First-principles data

| compound | space group | system | method | remark | result |
|---|---|---|---|---|---|
| the reaction CCHCHCHCC* → CCCHCHCC* + H* on Si/Ti-terminated C54-TiSi2(131) (axes a < b < c) | - | - | rev-vdW-DF2 | not checked against measurements | ΔE of reaction with adsorbates at infinite separation 0.30 eV |
| aminated monoclinic HfO2(001) slab with 3.8 NH2 and 3.8 OH per nm², both in bridge sites | - | surface Hf atom (bonded to 5 O and N, and to O of the adsorbate; 1.2 Å below the adsorbate-free surface's top heavy atom) beside reacted H2O (split into OH (on Hf) and H (on N)), at a coverage of 0.95/nm² | r²SCAN on r²SCAN+rVV10 geometries | the surface is metastable, as it has a lower form; other products may be lower | atoms-in-molecules (AIM) charge on Hf in the ground state 2.62 e; final-state partial charge on Hf from Bader analysis, including the charge of the core hole 2.77 e |
| the reaction Rh(C2H4)2(acac)* → Rh(C2H4)(acac)* + C2H4* on Rh(211) precovered with 11.2 H per nm² | - | 1.78 nm² cell, acac: acetylacetonate | rev-vdW-DF2 | this method missed its lab check on clean surfaces' barriers; DFT didn't follow the whole path | forward barrier Ea,fwd, referenced to the adsorbed reactant 0.18 eV; ETS relative to the gas-phase reactant -1.81 eV |
| Ta2N | P-31m | Hf substitutional on Ta | RPBE on r²SCAN geometries | not checked against measurements | Hf impurity formation energy, referenced to bulk Hf and bulk Ta -0.59 eV |
| isolated Na adatom on free-standing 1H-phase monolayer MoS2 with one S vacancy in the top surface, strained biaxially by +6% (tensile) | - | at the site where it settles coming from above | r²SCAN+rVV10 | this method missed its lab check | z − z_mid, with z_mid the mid-plane of the sheet 2.66 Å |
| 4H-SiC(0001), with one OH on each top Si atom | - | band of the Si-O stretch of OH bonded to Si (the lower in wavenumber of 2 such; 8 modes per cell) at the reacting site before the step O-H* + MoO2Cl2 → O-MoO2Cl* + HCl, 1.0 nm² cell | r²SCAN+rVV10 | not checked against measurements; an idealized termination | IR intensity per cell with the field normal to the surface 1.1 km/mol |
| Si2N2O | Cmc21 | Mn on Si's site, net spin 2 μB at charge +1 and 3 μB at charge 0 | HISS | such values missed their lab check | PL band width W(0 K) for electron capture by the +1 state 0.63 eV |
| isolated ZnO(0001) slab of 10 cation planes built from the P6_3mc wurtzite phase | - | 2×2 periodicity, ion pairs adsorbed at 2 per 36 Å², OH⁻ on the positive side and H⁺ on the negative side | r²SCAN+rVV10 | not checked against measurements | separation of cation layers 1 and 2 (layer 1 at the face with positive polarization charge) 2.622 Å; separation of cation layers 2 and 3 (layer 1 at the face with positive polarization charge) 2.601 Å; separation of cation layers 3 and 4 (layer 1 at the face with positive polarization charge) 2.606 Å; separation of cation layers 4 and 5 (layer 1 at the face with positive polarization charge) 2.606 Å; separation of cation layers 5 and 6 (layer 1 at the face with positive polarization charge) 2.607 Å; separation of cation layers 6 and 7 (layer 1 at the face with positive polarization charge) 2.605 Å |
| elementary step SiHCl3* → SiCl3* + H* on the Si termination of Mo3Si(110) at 8.9 nm⁻² C precoverage | - | surface cell area 1.35 nm² | optB88-vdW//rev-vdW-DF2 | the same calculation in rev-vdW-DF2 missed its lab check on clean surfaces' barriers; the surface itself rearranges; an adsorbed state may be short-lived; may include a further rebuilding of the surface | reverse barrier height, Eb,rev, from products at infinite separation on the surface 1.75 eV |
| uncovered (110) surface of TiO2 with the rutile structure | - | ordered monolayer of the carboxylic acid C11H5F17O2 (R-COOH → RCOO* + H*, R = 1H,1H,2H,2H-perfluorodecyl, H* on a surface anion) | BEEF-vdW on rev-vdW-DF2 geometries | not checked against measurements; sensitive to the slab's thickness; a small difference, which magnifies errors | incremental reaction energy per added molecule (2.09 → 2.61 nm⁻², negative if exothermic) -2.0 eV |
| OH-terminated α-cristobalite SiO2(101) with 4.9 single Si-OH groups per nm² | - | band of the Si-O stretch of O bonded to Hf and Si (mixed with the Hf-O stretch of O bonded to Hf and Si; one mode per cell) at the reacting site before the step Hf-O-H* + Hf(NMe2)4 → Hf-O-Hf(NMe2)3* + HNMe2 (earlier: HfCl4 binds at O-H and loses Cl as HCl, then H2O replaces the grafted group's Cl with OH, releasing HCl (three times)), cell area 1.6 nm² | rev-vdW-DF2 | not checked against measurements | IR intensity per cell with the field normal to the surface 350 km/mol |
| interface between Si2N2O and Si(001) | - | Si dangling bond (backed by three Si, a centre of the Pb family) with added OH near the interface, 0.9 Å from interface 1 on the Si side | hybrid DFT (HSE06) | one site in one model; its depth differs with its charge | spin-only total magnetic moment of the supercell, charge state 0 0.00 μ_B |
| TiB2 | P6/mmm | K in solid solution, rich limits from the elemental reference phases or the onset of spontaneous vacancy formation, neglecting secondary compound phases | PBEsol on r²SCAN geometries | the same calculation in r2SCAN missed its lab check; may not be converged with the cell's size; this route is in doubt | Q (V_Ti mechanism, equilibrium, Ti-rich, from the most stable site) 11.02 eV; equilibrium Ea for Ti-vacancy-assisted diffusion from the ground-state site, B-rich 7.63 eV |
| Si(100)-(2×1), with one H on each dimer atom | - | reaction Si-H* + Si(NMe2)4 → Si-Si(NMe2)3* + HNMe2 (ligand exchange on a hydrogen-ended surface), 1.18 nm² cell | HSE06-D3(BJ)//r²SCAN+rVV10 | its k-points omit Γ, so the gap may be too wide; the saddle covers only part of the step | calculated band gap Eg of the thin slab with surface states at the transition-state geometry 2.09 eV |
| wurtzite AlN | - | Fe substitutional on Al, charge 0, spin 5/2, about C3v symmetry, nucleus: Al with 4 N at 1.89 to 1.90 Å, 4.97 Å from the atom with the most spin | PBEsol on HSE06 geometries | - | aluminum-27 nuclear quadrupole coupling eQV_zz/h 1.75 MHz; spin density integrated over the atom's Voronoi cell 0.002 electrons |
| breakdown of Zn(C2H5)2 already adsorbed on tungsten (110) into Zn(C2H5)* and C2H5* | - | - | rev-vdW-DF2 | this method puts whole depositions too far uphill | ΔE of reaction with adsorbates at infinite separation -0.83 eV |
| interstitial H in amorphous In-Al-Zn oxide (In:Al:Zn = 3:1:2) | - | mean over sites | HISS + transition-state theory with r²SCAN prefactors | a learned potential made the glass; not checked against measurements; in r2SCAN it would probably ionise first at some sites | log10 hopping rate [s⁻¹], easiest (lowest-Ea) H hop among metals, charge -1, 100 °C 2.2; log10 hopping rate [s⁻¹], easiest (lowest-Ea) H hop among metals, charge -1, 250 °C 5.3; log10 hopping rate [s⁻¹], easiest (lowest-Ea) H hop among metals, charge -1, 400 °C 7.0 |
| O interstitial near the amorphous HfO2/amorphous InGa3Zn2O8 interface | - | 3.4 Å from interface 2 in a-HfO2, coordinated by 2 Hf and 1 O in the +2 charge state and by 3 Hf in the -2 charge state | DFT (r2SCAN) | one site in one model; includes a wider rearrangement of the stack; not converged with the cell's size; the same calculation in HSE06 missed its lab check | disproportionation energy U_eff for 2 D^q → D^(q+1) + D^(q−1), q = +1 0.63 eV |
| HfF4(100) plus one HfF4 unit | - | reaction Hf(CO)2* + 4 F* → HfF4(CO)2(g) at the added Hf atom (originally bonded to 6 F), 1.52 nm² surface cell | RPBE//r²SCAN+rVV10 | not checked against measurements | ΔE_des of the etch product -0.56 eV |
| clean GaAs(111)B-2×2 | - | neutral S atom on As's site, 1.66 nm² cell | HSE06-D3(BJ)//r²SCAN+rVV10 | r2SCAN+rVV10 missed its lab check; includes a rearrangement of the surface | energy of the substituent replacing an adatom relative to layer 5 (negative if favourable) -0.20 eV; segregation energy from the fifth atomic layer to an adatom-bearing site in the top atomic layer (negative if favorable) -0.75 eV |
| second transition state in the aqueous cleavage of the B-O bond of B(OH)F-OSi(OH)3 (a cluster model of borosilicate glass) by OH⁻ with N(CH3)4⁺ | - | 3 further explicit waters, etchant at 1 mol/L, its parts already together, associative path; at this point: B-O breaks | ωB97M-V/SMD//B3LYP-D4 | - | Wiberg bond order between the central B and the leaving O 0.19; IAO atomic charge at the B centre 0.98 e; IAO atomic charge on the departing O atom -1.03 e |
| (CH3)3CNH2 adsorbed on Ru(0001) precovered with 9.8 O per nm² | - | 1.02 nm² cell | RPBE//rev-vdW-DF2 | the same calculation in rev-vdW-DF2 missed its lab check on clean surfaces | adsorption energy, with more negative values meaning stronger binding -0.41 eV; adsorption energy relative to that on the clean surface (positive = destabilized) -0.10 eV |
| transition state of the gas-phase protolysis Cu(acac)2 + (CH3)2NNH2 → Cu(CH3N(CH3)NH)(acac) + Hacac | - | doublet path; Hacac: acetylacetone (enol), acac: acetylacetonate | ωB97X-D3(BJ) | - | length of the breaking Cu–O bond 2.27 Å; breaking-bond Cu-O MBO 0.16; length of the breaking H–N bond 1.37 Å; breaking-bond H-N MBO 0.36; r(Cu–N) for the bond being formed 1.95 Å; Cu–N Mayer bond order (forming bond) 1.02 |
| ZrB2 | P6/mmm | Sc diffusing by the vacancy mechanism, substituting for Zr, as a complex with a vacant Zr site | optB86b-vdW on r²SCAN geometries | not checked against measurements; activation energies built on it missed their lab check | migration barrier within the (001) plane 5.84 eV; upper limit on the migration energy for diffusion in all three dimensions 8.35 eV; E_saddle,max (solute hops) − E_min (solute–vacancy pair) 4.78 eV |
| amorphous Ga2O3 | - | O atom (bonded to 3 Ga; 2.75 Å from the defect) at interstitial H (charge +1; as a hydroxyl; nearest metals Ga at 2.3 Å, Ga at 2.4 Å, Ga at 2.7 Å, Ga at 2.7 Å and Ga at 3.0 Å) | DFT (r2SCAN) | not checked against measurements; a learned potential made the glass; without the cell's charged background, about 0.2 eV higher per unit of positive charge; with the core hole its sign may differ | O 1s binding energy shift in the initial-state approximation, relative to the O mean in the pristine film -0.01 eV; initial-state chemical shift of the O 1s XPS binding energy from the same atom's defect-free value 0.29 eV |
| clean h-La2O3(0001) surface | - | C atom (bonded to 3 H and Si; one of 2 alike) of intact adsorbed SiMe2(NMe2)2, at a coverage of 0.83/nm² | PBEsol ΔSCF on r²SCAN+rVV10 geometries | not checked against measurements; a little less sure, as it converged slowly | ΔBE(C 1s) relative to C bonded to 3 H and 1 Si in Me2Si(NMe2)2(g) -1.41 eV |
| gallium zinc oxide (amorphous, 2 Ga per 1 Zn) | - | Ga atom (neighbours O at 1.88, 1.92, 1.92 and 1.96 Å; H at 1.69 Å; nearest metal Zn at 2.80 Å; 1.69 Å from the defect) at interstitial H (charge -1; as H on metal; nearest metals Ga at 1.7 Å, Ga at 1.8 Å, Zn at 2.7 Å, Zn at 3.0 Å and Ga at 3.1 Å) | LAK on r²SCAN geometries | such values missed their lab check; a learned potential made the glass; usually not the lowest form at this charge | ⁷¹Ga QCC (C_Q) 11.6 MHz; quadrupolar asymmetry 0.80 |
| a-HfO2/1L-MoS2 heterostructure | - | O atom (bonded to 3 Hf at 2.02 to 2.07 Å; 5.0 Å from the defect's centre; 4.8 Å into the amorphous HfO2 from the other interface) at an O vacancy (charge 0; 4.2 Å into the amorphous HfO2 from the interface) in a stack | PBEsol ΔSCF on HSE06+D3(BJ) geometries | atoms' shifts narrowly missed their lab check; one small model of the interface | O 1s core-level shift (CLS) referenced to the same atom in the defect-free cell 0.02 eV; O 1s core-level shift in the initial-state approximation, with respect to the same atom in the absence of the defect 0.04 eV; final-state contribution to the O 1s core-level shift relative to the same atom without the defect -0.02 eV |
| CdTe | F-43m | uniaxial deformation normal to the (110) planes, Poisson effect suppressed | DFT (r2SCAN) | - | length of the most stretched Cd–Te bond at 15% tensile strain 3.084 Å |
| sphalerite ZnTe | - | P substitutional on Te, in the q = -1 charge state | hybrid DFT (HSE06) | - | P-Zn bond length (4 nearest Zn atoms) 2.34 Å; P–Zn bond-stretching force constant (4 nearest Zn neighbours) 5.9 eV/Å² |
| SiI3 on nickel-terminated δ-Ni2Si(100) (axes b < a < c) with a pre-existing silicon coverage of 13.4 atoms per nm² | - | surface cell area 1.05 nm² | rev-vdW-DF2 | this method missed its lab check on clean surfaces; the surface itself rearranges; an adsorbed state may be short-lived | adsorption energy relative to that on the clean surface (positive = destabilized) 1.27 eV |
| NiSi2 | Fm-3m | Ti diffusing by the vacancy mechanism, substituting for Ni, as a complex with a vacant Ni site | RPBE on r²SCAN geometries | not checked against measurements; an upper bound; activation energies built on it missed their lab check | migration barrier in all three dimensions 1.81 eV; E_saddle,max (solute hops) − E_min (solute–vacancy pair) 1.75 eV |